Task: estimate the DFT-PBEsol result for orthorhombic GaAl2As3 [Imm2] (+3% biaxial strain in the (001) plane).
Answer: calculated energy gap 0.94 eV

Q: What does PET-MAD-S 1.6+D3(BJ) (machine-learned potential) give for tetragonal Si2CGe [I-42d] (-1% biaxial strain in the (001) plane)?
A: The minimum optical phonon frequency ω_min at the Γ point (imaginary modes negative) is 163.7 cm^-1.